| Compound | Symmetry | System | Method | Result |
|---|---|---|---|---|
| Ca2Ge3O8(110) | C2/m | 15.4-Å-thick slab | r²SCAN | ionization energy 7.03 eV |
| MgPb2SSe2 | Imm2 | (010) surface, 8.8 Å film | r²SCAN | electron affinity 3.35 eV |